DFT results

compound, space group, case, measured, method, result
C5H14N2O7Se2V, P21, -, -, r2SCAN+rVV10, net spin moment 0.0 μB per atom
ZnAuF6, R-3, -, -, r2SCAN, DOS effective mass md* of the conduction band 5.5 m_0; CB effective density of states at 300 K 3.2e+20 cm^-3; energy offset of the next same-spin conduction band 0.23 eV; mh 3.8 m_0; DOS effective mass m*_DOS (holes) 3.6 m_0; effective density of states at the valence band edge at 300 K 1.7e+20 cm^-3
Sr2CuPtO6, R-3, -, -, HSE06, computed energy gap for one spin direction 3.43 eV
SrPd4Ag2, I4/mmm, -, -, r2SCAN, average Sr Bader charge 1.39 e; average Pd Bader charge -0.35 e; average Ag Bader charge 0.00 e
YFe3Ga2, P6/mmm, -, -, r2SCAN, energy width ΔE of the hyperbolic window 0.00 eV; avg. Im ε_inter for λ from 800 to 2500 nm 34
ZrRuIrAl, F-43m, 193Ir Mössbauer effect, -, r2SCAN, Ir isomer shift δ (vs. Ir metal) 0.25 mm/s; ΔEQ(Ir) 0.00 mm/s
AgCuP2S6, C2/c, -, -, r2SCAN, "m* of holes at 19° from the normal to (100) 1.1 m_0; m* of holes at 19° from the c-axis 3.1 m_0; m*h,b 6.8 m_0"
GdAgP4O12, P21/c, -, -, r2SCAN, average Ag Bader charge 0.76 e; average Gd Bader charge 2.37 e; average P Bader charge 3.88 e; average O Bader charge -1.55 e
Pd3Cu3Ag, P63/m, -, -, r2SCAN, Pd 4d partial density of states at the Fermi level per eV per Pd atom 0.66; Cu 3d partial density of states at the Fermi level per eV per Cu atom 0.12; Ag 4d partial density of states at the Fermi level per eV per Ag atom 0.042
Rb4OBrCl, Cmcm, -, -, HSE06, computed smallest valence-to-conduction band separation at the same k-point 1.70 eV; computed band gap with SOC 1.70 eV
Ca5SiO4(PO4)2, P212121, -, "Ca5SiO4(PO4)2 (Pnma): optical gap = 5.16 eV (powder, diffuse reflectance)", HSE06, computed bandgap energy 6.6 eV
AgAu(CN)4, P2/c, -, -, r2SCAN, DOS effective mass md* of the conduction band 2.2 m_0; CB effective density of states at 300 K 8.3e+19 cm^-3; energy distance from the lowest conduction band to the next 0.00 eV; mh 7.8 m_0; DOS effective mass m*_DOS (holes) 6.3 m_0; effective density of states at the valence band edge at 300 K 4e+20 cm^-3